Calculated properties

At the PET-OMAD-S (machine-learned potential) level, Sc2GaN3 [No. 164] shows a formation energy of -1.44 eV atom⁻¹.